Calculated properties

monoclinic hafnia (P2_1/c), complex of a hydrogen interstitial and barium at the hafnium position, charge state 0, total spin 1/2, approximate point group C1; DD-PBE0 on HSE06 geometries (remark: this charge is never the stable one); total barium spin population: 0.02 electrons; total hydrogen spin population: 0.00 electrons; total hafnium spin population: -0.03 electrons; total oxygen spin population: 1.00 electrons